DFT results

- a-In–Ga–Zn–O with cation ratio In:Ga:Zn = 1:2:1, Ga atom (bonded to 5 O at 1.89 to 2.05 Å), pristine, quenched model 8: r²SCAN (remark: such values missed their lab check; a learned potential made the glass) quadrupole interaction constant C_Q of the ⁷¹Ga nucleus -10.4 MHz, asymmetry parameter of the nuclear quadrupole interaction 0.67
- In-doped zinc-blende Zn0.67Mg0.33O (8.33% of cation sites) with 4.17% compensating cation vacancies, zero stress, one Zn26Mg16In4O48 special quasirandom structure (SQS): DFT-LDA (remark: not checked against measurements) energy relative to the wurtzite phase 45.1 meV per formula unit
- bare Rh(111), band of the C-H stretch of CH2 bonded to C and two Rh (the lower in wavenumber of 2 such; one mode per cell) at the reacting site before the step Et* + H* → C2H6 (earlier: C2H6 dissociates at a bond to H), 1.0 nm² cell: rev-vdW-DF2 average length of the stretching bonds 1.167 Å
- a-SiO2 at a surface coverage of 4.1 OH/nm², reaction (O)2Si(SiCl3)Cl* + H2O → (O)2Si(SiCl3)(OH)* + HCl (co-reactant's ligand exchange; following O-H* + Si2Cl6 → O-Si(SiCl3)Cl2* + HCl and then O-H* + O-Si(SiCl3)Cl2* → (O)2Si(SiCl3)Cl* + HCl; the grafted Si is bonded to two O of the surface; SiCl3 = trichlorosilyl), A_cell = 1.45 nm²: r2SCAN+rVV10 (remark: one patch of a glass that a learned potential made) net charge on the reacting Cl atom from Hirshfeld population analysis of the transition state -0.28 e, net charge on the reacting O atom from Hirshfeld population analysis of the transition state -0.15 e, net charge on the reacting H atom from Hirshfeld population analysis of the transition state 0.13 e, slab HOMO energy vs. vacuum after reaction (any gas-phase product removed) -7.65 eV, slab LUMO energy relative to vacuum after the reaction step (any gaseous product removed) -2.16 eV
- hydroxylated (-111) surface of monoclinic HfO2 with 2.3 terminal and 2.3 bridging OH groups per nm², S atom (bonded to 3 F, and to O of the surface) of intact adsorbed SF4, surface coverage 0.76 nm⁻²: r2SCAN+rVV10 (remark: partly dissociated, with a bond stretched by over 18%; at best metastable, as a reacted form is lower) d_min(S–F) 1.55 Å, largest bond length d(S–F) 1.60 Å, S–O(surf) bond length 2.04 Å, height z (z = 0 at the top heavy atom of the adsorbate-free surface) 1.5 Å
- amorphous In-Ga-O with In:Ga = 1:2, O atom (bonded to 2 In and 1 Ga; 3.01 Å from the defect) at an O vacancy (charge +2; the missing O was bonded to 2 In and 1 Ga; nearest metals In at 1.6 Å, Ga at 2.6 Å, In at 2.6 Å, Ga at 3.1 Å and Ga at 3.6 Å): HSE06 on r2SCAN geometries (remark: such values missed their lab check; a learned potential made the glass; includes a lasting rearrangement of the glass) ¹⁷O C_Q 6.63 MHz
- InAl3P4 in P-43m, W_In, chemically ordered alloy: r2SCAN with HSE06 band edges zero-phonon line energy E_ZPL for capture of a hole by the defect with charge 0 1.63 eV, Franck–Condon shift for hole capture at charge 0 0.10 eV, photoluminescence linewidth at 300 K for recombination of a valence-band hole with the defect in charge state 0 0.17 eV
- a-SiO2 on monolayer MoS2, S atom (bonded to 3 Mo at 2.37 to 2.38 Å; 2.8 Å from the defect's centre; 1.5 Å into the monolayer MoS2 from the interface) at an S vacancy with added 2 F (charge -1; spin moment 1 μB; 0.7 Å into the monolayer MoS2 from the interface) in a stack: PBEsol ΔSCF on HSE06+D3(BJ) geometries (remark: atoms' shifts narrowly missed their lab check; one small model of the interface; includes a wider rearrangement of the stack; atoms move off their sites) initial-state part of the S 2p shift (relative to the mean line inside the monolayer MoS2 without the defect) -0.33 eV, final-state (screening) part of the S 2p shift (relative to the mean line inside the monolayer MoS2 without the defect) 0.01 eV
- amorphous In-Zn-O with In:Zn = 5:1, In atom (bonded to 5 O at 2.10 to 2.21 Å), pristine, quenched model 3: HSE06 on r2SCAN geometries (remark: such values missed their lab check, which had only other elements; a learned potential made the glass) quadrupole coupling constant C_Q of ¹¹⁵In 167 MHz
- pristine AlN(10-10), C atom (in C2H5Zn; bonded to 3 H and C) of the adsorbed product of the step ZnEt2 → ZnEt* + Et*, surface coverage 1.08 nm⁻²: HSE06 ΔSCF on r2SCAN+rVV10 geometries (remark: its lab check passed, but had no case like this; the product may have lower forms) C 1s core ionization energy (relative to the vacuum level of the surface with no adsorbate, calibrated using one experimental peak) 290.10 eV
- 4H-silicon carbide, substitutional S impurity at the C site paired with a substitutional vanadium impurity at the Si site, energetically preferred configuration in each charge state: HSE (remark: not checked against measurements) relaxation volume in charge state 0 14.3 Å^3, dE_f/dε for biaxial strain in the (001) plane, tension positive, q = 0 -510 meV/%, strain derivative of the defect formation energy for uniaxial stress along [100] (tensile strain positive), charge state 0, minimum over defect orientations -203 meV/%, highest slope of formation energy vs. tensile strain among defect orientations, uniaxial stress along [100], charge 0 -198 meV/%
- a-In–Ga–Zn–O with cation ratio In:Ga:Zn = 4:1:1, nearest metal to an H on metal at an O vacancy holding one H (charge +1): HSE06 ΔSCF on r2SCAN geometries (remark: not checked against measurements; a learned potential made the glass; without the cell's charged background, about 0.2 eV higher per unit of positive charge; some sites include a lasting rearrangement of the glass) mean In 3d core-level binding-energy shift over 14 In sites (relative to the In mean in the defect-free film) 0.20 eV, minimum In 3d core-level binding-energy shift over 14 In sites (relative to the In mean in the defect-free film) -0.09 eV, In 3d core-level binding energy shift relative to the In average in the defect-free film (maximum over 14 sites where the atom is In) 0.52 eV, site-averaged indium 3d core-electron binding energy shift (ΔCEBE) for the 6 sites bonded to 4 oxygen and 1 hydrogen atoms, relative to the indium mean in the defect-free film 0.19 eV, site-averaged indium 3d core-electron binding energy shift (ΔCEBE) for the 8 sites bonded to 5 oxygen and 1 hydrogen atoms, relative to the indium mean in the defect-free film 0.20 eV